Formula	System	Functional	Remark	Energy of reaction for ligand uptake [eV]
F-terminated m-HfO2(-111) (18.3 F nm⁻²)	reaction Hf* + F* + Sn(acac)2(g) → Hf(acac)* + SnF(acac)(g) at a top Hf atom (originally bonded to already come out onto the surface, 6.3 Å from its site, and has 6 F), in a rebuilt form of the surface, 1.31 nm² cell	HSE06-D3(BJ)//r2SCAN+rVV10	not checked against measurements; the surface has many rebuilt forms, and lower ones may exist; the surface is metastable, as it has a lower form	-1.30
fivefold-coordinated site on the α-AlF3 (01-12) surface	reaction Al* + F* + Hacac(g) → Al(acac)* + HF(g) at a top Al atom (originally bonded to 5 F), 1.92 nm² cell	RPBE//r2SCAN+rVV10	not checked against measurements	-0.20
bare (0001) face of alpha-phase Al2O3	reaction Al(hfac)* + Hhfac(g) → Al(hfac)2* + H* (on O) at a top Al atom (originally bonded to 3 O), 1.37 nm² cell	rev-vdW-DF2//r2SCAN+rVV10	not checked against measurements; crowded by its periodic images	-2.34